| formula | case | method | remark | charge-state transition level (+/-) under the CBM [eV] |
|---|---|---|---|---|
| F_O defect in amorphous InGaZnO4 with a low mass density of 4.75 g cm⁻³ | first coordination shell of the O site before defect formation: Ga 1.88 Å, Zn 2.01 Å, In 2.26 Å, In 2.45 Å | HISS | a learned potential made the glass; not checked against measurements; one site in one model | 0.15 |